At the r²SCAN+rVV10 level, Mn$_2$AlCr$_3$Se$_8$ (manganese aluminum chromium selenide) (No. 166) shows a density of 5.12 g/cm3, a signed distance to the hull of all other phases (positive above) of 3 meV/atom and an E$_{coh}$ of 4.02 eV per atom. According to r²SCAN+rVV10, CsMo$_3$Cl$_7$ (cesium molybdenum chloride) (No. 163) has a density of 3.82 g/cm3, a signed distance to the hull of all other phases (positive above) of -6 meV/atom and an E$_{coh}$ of 3.98 eV per atom. According to r²SCAN+rVV10, Ge$_2$O$_6$Sn (No. 60) has a density of 6.70 g/cm3 and an E$_{coh}$ of 5.07 eV per atom. According to r²SCAN, anatase O$_2$Ti (No. 141) has a density of 3.88 g/cm3 and an E$_{coh}$ of 6.78 eV per atom. In the lab, it shows a density of 3.9 g/cm³ (anatase, theoretical density) and a cohesive energy of 6.5625 eV per atom (anatase, 0 K). At the r²SCAN level, Mn$_4$FeGa intermetallic (No. 12) shows a density of 7.16 g/cm3, a signed distance to the hull of all other phases (positive above) of 1 meV/atom, an E$_{coh}$ of 3.51 eV per atom and a density of states at the Fermi level of 0.40 per eV per atom. According to r²SCAN, NaPrO$_2$ (sodium praseodymium oxide) (No. 141) has a density of 5.11 g/cm3 and a signed distance to the hull of all other phases (positive above) of -89 meV/atom. According to r²SCAN, cubic O$_7$V$_2$Zr (No. 205) has a density of 2.86 g/cm3, a signed distance to the hull of all other phases (positive above) of -35 meV/atom and an E$_{coh}$ of 6.38 eV per atom. As measured, it has a density of 3.0223 g/cm³ (cubic, ceramic, 300 K, XRD Rietveld refinement). At the GGA-PBEsol level, Sc2Ru (Fd-3m) shows a density of 5.73 g/cm3, a signed distance to the hull of all other phases (positive above) of 83 meV/atom and a density of states at the Fermi level of 0.71 per eV per atom. According to r²SCAN+rVV10, Ba8Ag7InTe8F8 (I-4m2) has a density of 6.47 g/cm3, a signed distance to the hull of all other phases (positive above) of 45 meV/atom and an E$_{coh}$ of 4.33 eV per atom. At the r²SCAN+rVV10 level, HgTaTe2 (R-3m) shows a density of 9.41 g/cm3, a signed distance to the hull of all other phases (positive above) of 65 meV/atom, an E$_{coh}$ of 3.78 eV per atom and a density of states at the Fermi level of 0.47 per eV per atom. At the r²SCAN+rVV10 level, La$_2$GaGe$_2$ (lanthanum gallium germanide) (No. 12) shows a density of 6.56 g/cm3, a signed distance to the hull of all other phases (positive above) of 19 meV/atom, an E$_{coh}$ of 4.81 eV per atom and a density of states at the Fermi level of 0.26 per eV per atom. At the r²SCAN+rVV10 level, Cu$_2$SSe$_2$Si (No. 36) shows a density of 4.97 g/cm3, a signed distance to the hull of all other phases (positive above) of 30 meV/atom and an E$_{coh}$ of 3.99 eV per atom. According to r²SCAN, ordered Hf$_{0.5}$Zr$_{0.5}$ (No. 123) (NSP calculation) has a density of 9.81 g/cm3, an E$_{coh}$ of 5.97 eV per atom and a density of states at the Fermi level of 1.411 per eV per atom. According to r²SCAN, BaHf$_3$N$_4$ (barium hafnium nitride) (No. 194) has a density of 11.24 g/cm3, a signed distance to the hull of all other phases (positive above) of 64 meV/atom, an E$_{coh}$ of 6.72 eV per atom and a density of states at the Fermi level of 0.25 per eV per atom. At the r²SCAN level, Ca$_3$Al$_2$O$_6$ (calcium aluminum oxide) (No. 148) shows a density of 2.97 g/cm3, a signed distance to the hull of all other phases (positive above) of 74 meV/atom and an E$_{coh}$ of 5.99 eV per atom. In experiments on Ca3Al2O6 (β, Pa-3), the density is 3.04 g/cm³. According to HSE06, Ca$_8$Fe$_8$La$_8$Mn$_7$O$_{48}$Zr (No. 1) has a density of 5.69 g/cm3 and a signed distance to the hull of all other phases (positive above) of 10 meV/atom. According to HSE06+D3, Hg3TeSe2 (Cc) has a density of 8.23 g/cm3 and a signed distance to the hull of all other phases (positive above) of 6 meV/atom. At the r²SCAN level, Hf$_3$Ti$_2$Al$_3$ intermetallic (No. 193) shows a density of 7.91 g/cm3, a signed distance to the hull of all other phases (positive above) of 14 meV/atom, an E$_{coh}$ of 5.29 eV per atom and a density of states at the Fermi level of 0.86 per eV per atom. According to r²SCAN+rVV10, CsPrZnTe$_3$ (cesium praseodymium zinc telluride) (No. 63) has a density of 5.33 g/cm3 and a signed distance to the hull of all other phases (positive above) of -2 meV/atom. In the lab, it shows a density of 5.379 g/cm³ (orthorhombic, 153 K, calculated from X-ray cell). At the r²SCAN+rVV10 level, Na$_{12}$Cd$_7$In intermetallic (No. 8) shows a density of 3.43 g/cm3, a signed distance to the hull of all other phases (positive above) of 35 meV/atom, an E$_{coh}$ of 1.33 eV per atom and a density of states at the Fermi level of 0.40 per eV per atom. At the r²SCAN level, Gd2US5 (Pnma) shows a density of 6.74 g/cm3, a signed distance to the hull of all other phases (positive above) of -5 meV/atom and an E$_{coh}$ of 5.69 eV per atom. According to r²SCAN, CaNiGa$_2$ intermetallic (No. 63) has a density of 5.50 g/cm3, a signed distance to the hull of all other phases (positive above) of 5 meV/atom, an E$_{coh}$ of 3.63 eV per atom and a density of states at the Fermi level of 0.45 per eV per atom. At the r²SCAN level, AlN$_3$SiSr (No. 4) shows a density of 4.18 g/cm3, a signed distance to the hull of all other phases (positive above) of 6 meV/atom and an E$_{coh}$ of 5.54 eV per atom. In experiments on AlN3SiSr (orthorhombic, Cmc21), the density is 4.145 g/cm³ (calculated from X-ray cell). According to r²SCAN+U, huntite-type B$_4$Fe$_3$O$_{12}$Pr has a density of 4.40 g/cm3 and a signed distance to the hull of all other phases (positive above) of 12 meV/atom. At the r²SCAN+rVV10 level, BaBi2 (Cmcm) shows a density of 8.37 g/cm3, a signed distance to the hull of all other phases (positive above) of 31 meV/atom, an E$_{coh}$ of 3.23 eV per atom and a density of states at the Fermi level of 0.24 per eV per atom. According to r²SCAN, BCNa (No. 194) has a density of 2.68 g/cm3, a signed distance to the hull of all other phases (positive above) of 24 meV/atom and an E$_{coh}$ of 5.08 eV per atom. At the r²SCAN+rVV10 level, Hg$_7$Cd$_{24}$NbTe$_{32}$ (mercury cadmium niobium telluride) (No. 8) shows a density of 6.20 g/cm3, a signed distance to the hull of all other phases (positive above) of 44 meV/atom, an E$_{coh}$ of 2.34 eV per atom and a density of states at the Fermi level of 0.04 per eV per atom. At the GGA-PBEsol level, CuAl$_{35}$As$_{36}$ (copper aluminum arsenide) (No. 164) shows a density of 4.76 g/cm3, a signed distance to the hull of all other phases (positive above) of 177 meV/atom and a density of states at the Fermi level of 0.26 per eV per atom. According to r²SCAN+D4, Hf$_3$Se$_2$ (hafnium selenide) (No. 139) has a density of 10.73 g/cm3, a signed distance to the hull of all other phases (positive above) of 30 meV/atom and a density of states at the Fermi level of 0.29 per eV per atom. According to r²SCAN+rVV10, Ga$_{15}$OsSi$_8$Te$_8$ (No. 5) has a density of 5.10 g/cm3, a signed distance to the hull of all other phases (positive above) of 153 meV/atom, an E$_{coh}$ of 3.62 eV per atom and a density of states at the Fermi level of 0.07 per eV per atom. According to r²SCAN, LiMgAs (F-43m) has a density of 3.00 g/cm3, a signed distance to the hull of all other phases (positive above) of 323 meV/atom and an E$_{coh}$ of 2.62 eV per atom. At the r²SCAN+U level, LiNi$_3$O$_4$ (lithium nickel oxide) (No. 12) shows a density of 5.81 g/cm3 and a signed distance to the hull of all other phases (positive above) of 7 meV/atom.